Simulation summary

SnRuSc2 (P4/mmm, tetragonal) was studied in r2SCAN, where its electron occupation of the 3d subshell per scandium atom equals 1.8, its DOS-weighted average of E − EF over occupied Sc 3d states equals -2.11 eV, its electron occupation of the 4d subshell per ruthenium atom equals 7.5, its DOS-weighted average of E − EF over occupied Ru 4d states equals -2.18 eV, its electron occupation of the 5s subshell per tin atom equals 1.5 and its DOS-weighted average of E − EF over occupied Sn 5s states equals -7.74 eV.